{"formula": "ordered Ga0.75Al0.25N", "sg": "P3m1", "xc": "LDA", "remark": "doubtful: it includes the strain energy of another functional's geometry", "formation energy [eV atom⁻¹]": -0.95}
{"formula": "AgHg", "sg": "P213", "xc": "rev-vdW-DF2", "remark": "doubtful: it includes the strain energy of another functional's geometry", "formation energy [eV atom⁻¹]": 0.07}